Calculated properties

crystal & system & theory & remark & result \\
\hline
(101) surface of α-cristobalite SiO₂ with 4.9 Q³ silanols/nm² & band of the antisymmetric C-H stretch of CH3 bonded to Si (6 modes per cell) at the reacting site before the step O-SiMe3* + MgCp2 → O-Mg(C5H5)* + Si(C5H5)Me3 (earlier: SiMe3(NMe2) binds at O-H and loses NMe2 as HNMe2), 1.6 nm² per periodic cell & rev-vdW-DF2 & - & ⟨d⟩ of the stretching bonds 1.103 Å \\
the gas-phase ion-pair formation e⁻ + Ga(OH)(Me-amd)2 → Ga(Me-amd)2⁺ + OH⁻ + e⁻ & Me-amd: N,N'-dimethylacetamidinato & ωB97M-V//ωB97X-D3(BJ) & not checked against measurements & thermodynamic threshold energy at 0 K 7.02 eV \\
Ge vacancy near the SiO₂/relaxed Si₀.₂₅Ge₀.₇₅(001) interface & at a depth of 3.3 Å in the Si₀.₂₅Ge₀.₇₅ from interface 2, with 3 Ge + 1 Si as nearest neighbors & HSE06 & one site in one model; a metastable level; the defect moves or rebonds away from this site; its rebonding leaves an atom further out short of a bond; not converged with the cell's size; this method missed its lab check; includes rebonding & configuration coordinate displacement ΔQ for the -3/-4 transition 21.1 amu^½ Å \\
silicon (Si) & tin-gold pair (Sn(Si)–Au(Si)), charge +1, spin 1, about C3v symmetry, nucleus: Au with 3 Si at 2.42 Å and 1 Sn at 2.70 Å, part of the defect and with the most spin & PBEsol on HSE06 geometries & the ground state is unsure & site spin magnetisation (Voronoi-cell integration) 0.257 electrons \\
gas-phase abstraction Sc(Me-amd)Cp2 + CH3 → Sc(CH3NC(CH3)NCH2)Cp2 + CH4 & Me-amd: N,N'-dimethylacetamidinate & transition-state theory with Eckart tunneling on ωB97M-V//ωB97X-D3(BJ) & not checked against measurements & log10 P_rxn (per collision, T = 100 °C, high-pressure limit) -8.7; log10 P_rxn (per collision, T = 200 °C, high-pressure limit) -8.0; log10 P_rxn (per collision, T = 300 °C, high-pressure limit) -7.5; log10 P_rxn (per collision, T = 400 °C, high-pressure limit) -7.1 \\
HF₂⁻-induced splitting of InF₂(H₂O)-OIn(OH)₂(H₂O) (In₂O₃ model cluster) at its In–O bond under aqueous conditions & 3 added explicit waters, c(etchant) = 1 mol/L, via initial addition of the new group to the metal & ωB97M-V/C-PCM//B3LYP-D4 & this method missed its lab check; the change with temperature is unreliable; the metal has fewer neighbors than in many solids, so may react far more easily than its film; the metal may hold too few waters; ωB97M-V's barriers on metals are below measured ones; forms with a further bridge, which can be much lower, were left out & log10 k (Eyring, per bond, k in s⁻¹, 80 °C, 1 M etchant) 5.2 \\
a-Ta₃N₅ & reaction Ta-N + CH3OH → Ta-OCH3 + H-N of one molecule with one Ta-N bond, minimum from a search over such bonds & rev-vdW-DF2 on r²SCAN+rVV10 geometries & the same calculation in r2SCAN+rVV10 missed its lab check on reaction energies; a learned potential made the glass; the search is unsure in glasses with a metal; the attacked bond doesn't fully break & overall reaction energy from the free gas molecule and guest-free glass to the product (negative if downhill) -0.10 eV \\
aminated monoclinic HfO₂(001) with surface densities of 3.8 bridging NH₂/nm² and 3.8 bridging OH/nm² & band of the antisymmetric C-H stretch of CH3 bonded to Si (6 modes per cell) at the reacting site after the step N-H* + SiMe3(NMe2) → N-SiMe3* + HNMe2, 1.1 nm² per periodic cell & r²SCAN+rVV10 & such values missed their lab check in r2SCAN+rVV10; the product may have lower forms & harmonic vibrational frequency (intensity-weighted average) 3087 1/cm; anharmonic wavenumber estimated from a Morse potential 2958 1/cm; harmonic freq. (deuterated, H → D) 2282 1/cm \\
amorphous 1:3:2 indium-gallium-zinc oxide & O atom (of a hydroxyl; neighbours Zn at 2.05 Å (which has 4 O), Zn at 2.15 Å (4 O), In at 2.30 Å (5 O); H at 0.970 Å; 0.97 Å from the defect) at interstitial H (charge -1; as a hydroxyl; nearest metals Zn at 2.6 Å, Zn at 2.7 Å, Ga at 2.7 Å, In at 2.8 Å and Ga at 2.9 Å) & r2SCAN & not checked against measurements; a learned potential made the glass; metals trap two of the electrons, and in HSE06 such forms are almost never as stable as charge +1; without the cell's charged background, about 0.2 eV higher per unit of positive charge; with the core hole its sign may differ & initial-state ΔBE(O 1s) vs. the O mean in the defect-free film 0.16 eV; defect-induced initial-state shift in the O 1s binding energy of the same atom 0.38 eV \\
Ti/Cu(110) (single adatom, 3% biaxial tensile strain) & - & transition-state theory on RPBE with r²SCAN+rVV10's prefactor & not checked against measurements; the adatom is metastable, as it's lower once it enters or rearranges the surface; the prefactor is assumed, and may be tenfold off & single-path rate of place exchange between adatom and surface atom at 25 °C 3.5e+09 s⁻¹; single-path rate of place exchange between adatom and surface atom at 100 °C 1.3e+10 s⁻¹; single-path rate of place exchange between adatom and surface atom at 250 °C 5.9e+10 s⁻¹ \\
amorphous 1:1:4 indium-gallium-zinc oxide & O atom (bonded to 1 In, 1 Ga and 1 Zn; 2.92 Å from the defect) at an O vacancy (charge +2; the missing O was bonded to 1 Ga and 3 Zn; nearest metals Ga at 1.8 Å, Zn at 2.0 Å, Zn at 2.3 Å, Zn at 2.5 Å and Ga at 2.9 Å) & HSE06 on r²SCAN geometries & such values missed their lab check; a learned potential made the glass & oxygen-17 quadrupolar coupling C_Q 5.31 MHz \\
N-incorporated SiO₂ on the polar surfaces of 4H-SiC & Si atom (bonded to 1 F at 1.60 Å and 3 C at 1.88 Å; bonded to the added F; 0.8 Å into the 4H-SiC from the interface at the Si face (0001) of 4H-SiC) at a Si dangling bond (backed by three C) with added F (charge 0; at the interface at the Si face (0001) of 4H-SiC) in a stack & PBEsol ΔSCF on HSE06 geometries & atoms' shifts narrowly missed their lab check; one small model of the interface; the frozen core made Si's shifts 12% too large in test molecules & defect-induced shift in the Si 2p binding energy of the same atom 0.82 eV; initial-state Si 2p binding energy shift relative to the same atom in the defect-free structure 0.66 eV; ΔE_B^final(Si 2p), screening term only, vs. the same atom without the defect 0.16 eV \\